| compound | space group | theory | lattice parameter a [Å] | b-axis lattice constant [Å] | cell parameter along the c axis [Å] |
|---|---|---|---|---|---|
| GaAlB2N4 | No. 8 | PBEsol | 10.51 | 2.827 | 5.015 |